amorphous InGaZnO$_{4}$ quenched at 3 K/ps, H atom (neighbours In at 1.80 Å (which has 5 O), Zn at 1.94 Å (4 O), Zn at 2.12 Å (4 O); nearest O at 2.17 and 2.44 Å) at interstitial H (charge -1; as H on metal; nearest metals In at 1.8 Å, Zn at 1.9 Å, Zn at 2.1 Å, Zn at 2.3 Å and In at 3.2 Å) by LAK on r²SCAN geometries (remark: such values missed their lab check, which had only other elements; a learned potential made the glass; usually not the lowest form at this charge; includes a lasting rearrangement of the glass; the sign means little, as η is near 1) => quadrupole coupling C_Q of ²H 0.036 MHz, field-gradient asymmetry η 0.86
α-cristobalite SiO2(101) with 2.4 OSiMe3 and 2.4 OH per nm², surface O atom (bonded to H and Si, and to B of the adsorbate; 3.2 Å below the adsorbate-free surface's top heavy atom) beside intact adsorbed BF3, coverage 0.61 per nm² by r²SCAN+rVV10 (remark: one of several forms of this termination) => bond length O-H 0.97 Å, bond length O-Si 1.69 Å, bond length O-B (to the adsorbate) 1.70 Å